Calculated properties

formula, case, theory, remark, "core-level Si 2p3/2 binding energy (from the vacuum level of the adsorbate-free surface, calibrated to one measured line) [eV]", core-level Si 2p3/2 binding-energy shift (relative to the substrate's own line) [eV]
"NH2- and H-passivated Si(100)-2×1 (one of each per dimer, NH2 lining one side of the row and H the other)", "surface Si atom (bonded to N and Si, and to 2 O of the adsorbate; 0.9 Å below the adsorbate-free surface's top heavy atom) beside reacted RuO4 (split into ORu (on Si) and 3 × O (on Si)), at a coverage of 0.85/nm²", HSE06 ΔSCF on r2SCAN+rVV10 geometries, "its lab check passed, but had no case like this; other products may be lower", 105.50, 2.15